{"compound": "free-standing (110) slab of tetragonal (P42/nmc) Hf₀.₅Zr₀.₅O₂ with 6 cation layers", "system": "3.6 x 3.6 x 5.2 Å reference cell for hkl, interleaved Hf and Zr planes, top and bottom surfaces each with 1 H₂O adsorbed per 26 Å² cell", "method": "r2SCAN+rVV10", "remark": "not checked against measurements; it may have no barrier to the lower form; sensitive to the arrangement of H; only metastable; the k-mesh can miss a band edge", "average bulk-based EA of the two surfaces [eV]": 2.38}
{"compound": "a free-standing (110) film of 6 cation layers cut from tetragonal (P42/nmc) HfO2", "system": "indexed on a 3.6 × 3.6 × 5.2 Å cell, with 2 NH3 taken up on each face per 26 Å² cell", "method": "r2SCAN+rVV10", "remark": "not checked against measurements; the lowest empty level may be a vacuum state; the film left that phase as it relaxed, and what it became depends on the search; the phase may yet survive in DFT; sensitive to the arrangement of H; the k-mesh can miss a band edge", "electron affinity averaged over both surfaces [eV]": 0.54, "computed energy gap (counting any surface states) [eV]": 3.3}
{"compound": "isolated slab with 8 metal-atom layers built from bulk ferroelectric Pca21 ZrO₂ in the (101) orientation", "system": "polar along c, each face carrying 4 H₂O per 37 Å² surface cell", "method": "r2SCAN+rVV10", "remark": "not checked against measurements; it may have no barrier to the lower form; some molecules are loosely bound and turn easily; sensitive to the arrangement of H; only metastable; the k-mesh can miss a band edge", "depth of the bulk conduction band minimum below the vacuum level of the positive polar face [eV]": 0.23, "electron affinity from the bulk CBM at the negative polar surface [eV]": 3.14}
{"compound": "self-standing TiO₂(001) film of 6 cationic layers derived from the bulk brookite structure", "system": "Miller indices referred to a 9.2 × 5.4 × 5.1 Å cell, under -2% biaxial strain, clean surfaces", "method": "one-shot HSE06 on r2SCAN+rVV10 orbitals and geometries", "remark": "not checked against measurements; one-shot gaps come out too wide in this compound; the k-mesh can miss a band edge", "electron affinity averaged over both surfaces [eV]": 3.96, "computed energy gap (counting any surface states) [eV]": 4.0}